First-principles data

Boltzmann equation in r²SCAN+rVV10, with P's mass set to 74.9 predicts that chalcopyrite-type SnZnP2 (temperature: 300, mass of: P, mass: 74.9) has a coherence fraction κC/(κP + κC) at 300 K from r2SCAN BTE calculations with one element's mass modified of 1.02 %, a relative weight of four-phonon processes in the scattering of heat-conducting phonons at 300 K after changing the mass of one atomic species (r2SCAN Boltzmann transport) of 8.7 %, a phonon MFP at 50% κL accumulation at 300 K from the r2SCAN BTE with the atomic mass of one element modified of 260.8 nm, a BTE-calculated LTC along the a axis at 300 K using r2SCAN with one element assigned a different mass of 22.71 W m-1 K-1, a b-axis lattice thermal conductivity at 300 K (BTE, r2SCAN) with the atomic mass of one element changed of 22.71 W m-1 K-1 and a κph ∥ c (300 K, phonon BTE, DFT-r2SCAN, modified mass for one element) of 23.69 W m-1 K-1.